Computed values

BaMg<sub>2</sub>Ir (Cmcm)
functional: DFT (r2SCAN)
bulk modulus B<sub>0</sub>: 41 GPa

La<sub>4</sub>Ir<sub>2</sub>Cu (C2/m)
functional: DFT (r2SCAN)
electric field gradient V<sub>zz</sub> at Cu: -8.48 ×10²¹ V/m²
quadrupole asymmetry parameter for copper: 0.34
Cu quadrupolar coupling magnitude: 45.1 MHz
highest pure quadrupole resonance frequency of copper: 23.0 MHz

Pt<sub>13</sub>B<sub>2</sub> (P-1)
functional: DFT (r2SCAN)
Bader partial charge averaged over Pt sites: -0.10 e
Bader partial charge averaged over B sites: 0.64 e

CsCeReN4 (P2_1/m)
functional: DFT (r2SCAN)
shortest Re–N distance: 1.77 Å
shortest Ce–N distance: 2.33 Å
shortest Cs–N distance: 3.06 Å